* Cs₄TlBr₅ (I4, No. 79), +1% biaxial strain in the (001) plane, other dimensions held: LDA computed direct band gap 3.631 eV
* TeSeO₆ (R3̄, No. 148), +2.4% uniaxial strain along [0001]: GW (G0W0 from HSE06) computed direct band gap 3.080 eV
* YAgSSe (Cmm2, No. 35): HSE06 computed direct band gap 1.848 eV
* InSbO4 (I41/amd): DD-RSH-CAM computed direct band gap 3.572 eV